Computed values

Crystal	Symmetry	System	Method	Remark	Result
Cu₂ZnSiTeS₃	Cm	-	r²SCAN + spin-orbit coupling	The undoped crystal's own electrons and holes change the coefficient by 10 μV/K or more up to 10¹⁸ per cm³ at 900 K, and the second set's often at heavier doping and lower temperature too. Those values hang on the gap, and on giving electrons and holes the same relaxation time. r2SCAN usually makes a gap too narrow. HSE06 gives these bands a gap of 1.84 eV	undoped conductivity σ divided by scattering time τ at 600 K 9.1e-05 ×10¹⁸ per Ω m s; undoped conductivity σ divided by scattering time τ at 900 K 0.0075 ×10¹⁸ per Ω m s
Na₈CeSi₆O₁₈	R3̄m	CB electrons	r²SCAN + spin-orbit coupling	The electrons are so heavy that they may hop rather than move in bands, which the calculation assumes	Seebeck coefficient S at T = 300 K and doping concentration 1e+18 cm⁻³ -728 uV/K; Seebeck coefficient S at T = 300 K and doping concentration 1e+19 cm⁻³ -530 uV/K; Seebeck coefficient S at T = 300 K and doping concentration 1e+20 cm⁻³ -330 uV/K; Seebeck coefficient S at T = 300 K and doping concentration 1e+21 cm⁻³ -113 uV/K
KYbSiS4	P21	at 300 K	DFT-r2SCAN	-	intragranular κ_lat along the a axis (grain size 100 nm) 1.1 W/m-K; lattice thermal conductivity along the b axis within a single 100 nm grain 0.90 W/m-K; single-grain lattice thermal conductivity κl (c axis, 100 nm grain) 0.45 W/m-K
CaSc₂O₄	Fd3̄m	positive charge carriers (holes)	HSE06 + spin-orbit coupling	-	Seebeck coefficient S at T = 900 K and doping concentration 1e+18 cm⁻³ 857 uV/K; Seebeck coefficient S at T = 900 K and doping concentration 1e+19 cm⁻³ 659 uV/K; Seebeck coefficient S at T = 900 K and doping concentration 1e+20 cm⁻³ 460 uV/K; Seebeck coefficient S at T = 900 K and doping concentration 1e+21 cm⁻³ 262 uV/K
Sr3IrO6	P21/c	-	DFT-r2SCAN	-	maximum phonon frequency 730 cm^-1
ordered GeSe₀.₅S₀.₅	P2₁/m	CB electrons	PBEsol on HSE06 bands + spin-orbit coupling	-	energy of the highest-frequency phonon mode 38 meV
PtAsP	P2₁3	-	DFT-r2SCAN	signs depend on the cell's orientation	d14 0.0 pC/N
CuAuGa₂S₄	I4̄	positive charge carriers (holes)	HSE06 + spin-orbit coupling	-	maximum PF/τ at 300 K with a Seebeck coefficient of at least 100 μV/K in magnitude 13 ×10¹⁰ W/(m K² s)
mullite-type Al₅O₆(BO₃)	-	positive charge carriers (holes)	HSE06 + spin-orbit coupling	The holes are so heavy that they may hop rather than move in bands, which the calculation assumes	Seebeck coefficient S at T = 900 K and doping concentration 1e+18 cm⁻³ 825 uV/K; Seebeck coefficient S at T = 900 K and doping concentration 1e+19 cm⁻³ 627 uV/K; Seebeck coefficient S at T = 900 K and doping concentration 1e+20 cm⁻³ 428 uV/K; Seebeck coefficient S at T = 900 K and doping concentration 1e+21 cm⁻³ 228 uV/K
LaYO3	Ibca	-	DFT-r2SCAN	-	specific heat at constant volume at 298 K 0.380 J g⁻¹ K⁻¹
CuZnP₂O₇	P1̄	-	DFT-r2SCAN	-	one-dimensional rms displacement of Cu atoms at 298 K 0.087 angstrom; one-dimensional rms displacement of Zn atoms at 298 K 0.089 angstrom; one-dimensional rms displacement of P atoms at 298 K 0.072 angstrom; one-dimensional rms displacement of O atoms at 298 K 0.093 angstrom
Ni₂Ge₃O₈	C2/m	-	r²SCAN+U	-	r.m.s. amplitude of vibration of oxygen parallel to the a axis at 298 K 0.072 angstrom; b-axis RMS displacement of O at 298 K 0.064 angstrom; O c-axis RMS displacement at 298 K 0.067 angstrom